PBEsol gives the fcc Rh(111) / fcc Ir(111) junction (the lowest in energy of 3 small samples, listed from the bottom up, strained by up to 0.6%, close-packed rows parallel, with about 50% of the atoms exchanged at random between the two interfacial planes) (remark: the same calculation in r2SCAN missed its lab check; the mixing is imposed, and needn't be stable) a work of adhesion (between the lower Rh and the upper Ir, including the energy of unmixing) of 5.30 J/m².
ωB97X-D3(BJ) predicts that gaseous PbH2 (name: lead dihydride) has a Hirshfeld charge on the Pb atom of 0.30 e and a Hirshfeld charge on each H atom of -0.15 e.
scalar-relativistic ωB97M-V predicts that an isolated neutral Be–Nb atom pair (head-on approach along the lowest potential curve found, at the stated c.m. energy) (remark: not checked against measurements) has a distance of closest approach (at 1 eV) of 1.754 Å, a distance of closest approach (at 3 eV) of 1.554 Å, a distance of closest approach (at 10 eV) of 1.261 Å, a distance of closest approach (at 30 eV) of 1.016 Å, a distance of closest approach (at 100 eV) of 0.765 Å and a distance of closest approach (at 300 eV) of 0.543 Å.
ωB97X-D3(BJ) gives gaseous Mo(SiH2ClO)ClF4 a dipole moment of 3.69 D.
transition-state theory on r2SCAN+rVV10 gives the reaction HfCl4 → HfCl3* + Cl* on pristine Cu(111) (10 Pa gas pressure, 0.88 nm² cell) (remark: this method missed its lab check on sticking probabilities; the product can fall back, so it assumes a further step that takes 1 s) a log10 of the net rate per site in s⁻¹, ignoring competing reactions (150 °C) of 0.0, a log10 of the net rate per site in s⁻¹, ignoring competing reactions (250 °C) of -1.4, a log10 of the net rate per site in s⁻¹, ignoring competing reactions (350 °C) of -3.1 and a log10 of the net rate per site in s⁻¹, ignoring competing reactions (450 °C) of -4.3.
r2SCAN+rVV10 predicts that the 180° domain wall on (10-10) in wurtzite Al0.926Zn0.037Ti0.037N (the zigzag inversion boundary IDB*, one random arrangement of 216 sites) has a mean bond length of Al (inside a domain) of 1.891 Å, a mean bond length of Zn (inside a domain) of 2.018 Å, a mean bond length of Ti (inside a domain) of 1.919 Å, a mean bond length of Al (at the wall) of 1.885 Å, a mean bond length of Zn (at the wall) of 2.026 Å and a mean bond length of Ti (at the wall) of 1.915 Å.
HSE06 predicts that Fe on Ga's site in wurtzite GaN (P63mc) (remark: this method missed its lab check on levels) has a zero phonon line (hole capture at charge -1) of 2.72 eV, a relaxation energy (hole capture at charge -1) of 0.52 eV, a mean phonon energy (hole capture at charge -1) of 77 meV, a lower bound on the Huang Rhys factor (hole capture at charge -1) of 6.8, a classical barrier to nonradiative capture (hole capture at charge -1) of 2.32 eV and an emission peak if radiative (hole capture at charge -1) of 2.20 eV.
ωB97M-V//r2SCAN+rVV10 predicts that CH₄ adsorbed on hydroxylated m-HfO₂(001), 7.6 bridging OH nm⁻² (intact molecule, surface coverage 0.95 nm^-2) (remark: not checked against measurements) has an adsorption energy (negative if bound) of -0.24 eV.